DFT results

Fe2Ni (P-3m1) | MACE-MPA-0 (machine-learned potential) | average volume per atom: 11.7 Å^3/atom
AuLa3N3 (P4/mmm, No. 123) | r2SCAN meta-GGA | average volume per atom: 18.5 Å^3/atom
GeIrTi (P-6m2, No. 187) | DFT (PBEsol) | average volume per atom: 14.7 Å^3/atom
NbWCN (P3m1), at 12 GPa | r2SCAN meta-GGA | average volume per atom: 10.4 Å^3/atom
GeSeTi (P4/nmm, No. 129), uniaxial [100] strain of +1% | CHGNet 0.3.0 (machine-learned potential) | average volume per atom: 17.3 Å^3/atom
CsF6MgSc (P312, No. 149) | r2SCAN meta-GGA | average volume per atom: 18.3 Å^3/atom
PrAg3Sb2 (P-3m1) | SevenNet-0 (machine-learned potential) | average volume per atom: 23.6 Å^3/atom
Ag2In2GaSn3 (C222), -1% biaxial strain in the (100) plane | DFT (PBEsol) | average volume per atom: 22.4 Å^3/atom
Bi2CN2O2 (P-3m1, No. 164), biaxially strained by -1.2% in the (10-10) plane | BEEF-vdW | average volume per atom: 16.1 Å^3/atom
FrRbK2Cl4 (P2/m) | SCAN+rVV10 | average volume per atom: 34.5 Å^3/atom
HfZr7C4O (R3m) | MS-PBEl | average volume per atom: 15.7 Å^3/atom
B4Co2Cr (Immm, No. 71) | r2SCAN meta-GGA | average volume per atom: 7.5 Å^3/atom